Computed values

At the DFT-r2SCAN level, Sr2CdBi2 (Cmc21) (on the lattice of Sr2MgBi2) shows a mean nearest-neighbor separation of 3.139 angstrom and a mean bond length between the Cd site and its 4 nearest neighbours of 3.021 angstrom. At the DFT-r2SCAN level, cubic perovskite SrSiO3 (-2.4% axial strain along [110] at fixed cross-section) shows a mean nearest-neighbor separation of 1.957 angstrom, a shortest center-to-vertex distance in the Sr coordination polyhedron of 2.528 angstrom and a longest Sr–neighbour distance in the first coordination sphere of 2.590 angstrom. According to DFT-r2SCAN, monoclinic Ga2CuAgTe3S (Cm) (+3% biaxial strain in (001), no Poisson relaxation) has a mean nearest-neighbor separation of 2.487 angstrom, a shortest center-to-vertex distance in the Cu coordination polyhedron of 2.313 angstrom and a longest Cu–neighbour distance in the first coordination sphere of 2.313 angstrom. According to DFT-r2SCAN, tetragonal CuFr5O2Se (P4/mmm) (at the lattice parameters of Fr5CuO2Po) has a mean nearest-neighbor separation of 2.769 angstrom and a mean bond length between the Se site and its 12 nearest neighbours of 4.132 angstrom.